First-principles data

Task: estimate the r2SCAN+SOC result for a zinc dopant on an aluminum site (ZnAl) (next to 4 As) in monoclinic In3Al2As4Sb (space group C2) (1 out of 6) (remark: doubtful: it includes the strain energy of another functional's geometry).
Answer: energy of substitution 1.01 eV

Task: estimate the HSE06 hybrid DFT result for triclinic Zn4Sn4AsP5Sb2 (space group P1).
Answer: calculated band gap 0.97 eV

Q: What does DFT (PBEsol) give for Mg4Co (space group C2/c)?
A: The a is 7.872 Å, the lattice parameter b is 12.58 Å and the lattice parameter c is 5.101 Å.

Task: estimate the HSE06 hybrid DFT result for tetragonal Rh2AgSi(110) (space group P4/mmm) (8.1 Å thick film).
Answer: calculated band gap 0.00 eV

Q: What does r2SCAN meta-GGA give for monoclinic Ta4Ir4Al7Pb (space group C2/m) (well-separated dopants) (remark: doubtful)?
A: The pairwise interaction energy ΔE_int (positive = repulsive) is -0.019 eV.

Q: What does DFT (PBEsol) give for rhombohedral Cu4C4N4Se3S (space group R3m)?
A: The CBM effective mass is 0.49 m₀.

Q: What does r2SCAN meta-GGA give for orthorhombic HfNiGe(010) (space group Pnma) (3.8 Å thick film)?
A: The average DOS within approximately ±0.2 eV of the Fermi level is 0.479 states/eV per atom.

Task: estimate the MS-PBEl result for an antimony dopant on a silver site (SbAg) in tetragonal Zr2AgSe4 (space group I41/amd) (1 out of 4).
Answer: average DOS within approximately ±0.4 eV of the Fermi level 0.556 states/eV per atom

Task: estimate the r2SCAN meta-GGA result for monoclinic Fe12Ir2AlSn (space group P2/m).
Answer: calculated band gap 0.00 eV

Task: estimate the TM result for a tin dopant on a magnesium site (SnMg) in tetragonal Sr2MgAg (space group P4/mmm) (1 out of 8) (remark: doubtful: it includes the strain energy of another functional's geometry).
Answer: energy of substitution -1.58 eV

Task: estimate the optB88-vdW result for a neutral Ge-on-Zn antisite in ZnGeN2 (space group R3m) (28-atom cell).
Answer: calculated HOMO-LUMO gap 0.000 eV

Q: What does HSE06 hybrid DFT give for orthorhombic Si2GeSn(100) (space group Ama2) (H-terminated 6.0 Å slab)?
A: The ionization energy is 5.12 eV.